DFT results

An Os_Zn center in wurtzite zinc monoxide (charge +1, spin 3/2, about Cs symmetry, nucleus: Zn with 4 O at 1.95 to 1.97 Å, 3.53 Å from the atom with the most spin, mean of 2 alike) was studied in hybrid DFT (HSE06) (remark: the ground state is unsure), where its zinc-67 nuclear quadrupole coupling constant (NQCC) equals -3.45 MHz, its electric field gradient asymmetry parameter equals 0.84, its spin density integrated over the atom's Voronoi cell equals 0.007 electrons, its s contribution to the site's PAW-sphere spin magnetisation equals 0.002 electrons, its p-orbital spin population in the atom's PAW sphere equals 0.002 electrons and its Nd↑ − Nd↓ in the atom's PAW sphere equals 0.002 electrons.

Within DD-PBE0 on HSE06 geometries, the Zn_Al-Ge_Al complex in α-aluminium oxide (charge -1, spin 1/2, about C3 symmetry, nucleus: Zn with 6 O at 1.93 to 2.22 Å, part of the defect, 2.8 Å from the atom with the most spin) (remark: this charge is never the stable one) is found to have a zinc-67 nuclear quadrupole coupling constant (NQCC) of 20.8 MHz and a spin density integrated over the atom's Voronoi cell of -0.001 electrons.

Within DD-PBE0 on HSE06 geometries, the Li_Zn-Ga_Zn complex in indium gallium zinc oxide (P2/m) (Ga and Zn ordered in rows, charge +1, spin 1/2, about C1 symmetry, nucleus: Zn with 4 O at 1.96 to 2.04 Å, 2.04 Å from the atom with the most spin) is found to have a zinc-67 nuclear quadrupole coupling constant (NQCC) of 14.1 MHz and a spin density integrated over the atom's Voronoi cell of -0.002 electrons.

Within PBEsol on HSE06 geometries, Zn on Ga's site next to Zn on Ga's site in zinc-blende GaP (F-43m) (charge -1, spin 1/2, about C2v symmetry, nucleus: Zn with 4 P at 2.35 to 2.39 Å, part of the defect, 2.39 Å from the atom with the most spin, mean of 2 alike) (remark: probably depends on the cell's size) is found to have a zinc-67 nuclear quadrupole coupling constant (NQCC) of 7.99 MHz and a spin density integrated over the atom's Voronoi cell of 0.028 electrons.

The Zn_Ga-C_O complex in beta-gallia (charge 0, spin 1/2, on the Ga site with 4 O at a mean 1.84 Å and the O site with 3 Ga at a mean 1.87 Å, about C1 symmetry, nucleus: Zn with 3 O at 1.88 to 1.95 Å and 1 C at 2.15 Å, part of the defect, 2.15 Å from the atom with the most spin) was studied in DD-PBE0 on HSE06 geometries, where its zinc-67 nuclear quadrupole coupling constant (NQCC) equals 31.0 MHz and its spin density integrated over the atom's Voronoi cell equals 0.105 electrons.

The Zn_Al-Si_Al complex in wurtzite aluminium nitride (charge +1, spin 1/2, about C1 symmetry, nucleus: Zn with 4 N at 1.95 to 2.22 Å, part of the defect, 2.22 Å from the atom with the most spin) was studied in hybrid DFT (HSE06), where its zinc-67 nuclear quadrupole coupling constant (NQCC) equals 51.5 MHz, its electric field gradient asymmetry parameter equals 0.24, its spin density integrated over the atom's Voronoi cell equals 0.047 electrons, its s contribution to the site's PAW-sphere spin magnetisation equals -0.012 electrons, its p-orbital spin population in the atom's PAW sphere equals 0.017 electrons and its Nd↑ − Nd↓ in the atom's PAW sphere equals 0.043 electrons.

Within PBEsol on HSE06 geometries, the Co_i-Zn_Si complex in diamond cubic elemental silicon (Fd-3m) (charge 0, spin 1/2, about Cs symmetry, nucleus: Zn with 4 Si at 2.29 to 2.60 Å and 1 Co at 2.40 Å, part of the defect, 2.4 Å from the atom with the most spin) (remark: the ground state is unsure; may be spin-contaminated; the sign means little, as η is near 1) is found to have a zinc-67 nuclear quadrupole coupling constant (NQCC) of 36.5 MHz.